Simulation summary

According to HSE, Cd5Te4S (space group #160) (carriers: both) has a smallest HSE06 direct gap between the top two valence bands near the band edge of 0.15 eV and a heavier-carrier mean m* from HSE06 of 0.36 mₑ.